First-principles data

RPBE gives GeO12Si4Sn (C2) a theoretical E_g^dir of 3.934 eV. SCAN gives Sn2Si2CGe3 (R3m) (at 3 GPa) a density of states N(E) averaged over approximately E_F ± 0.2 eV of 0.186 states/eV per atom.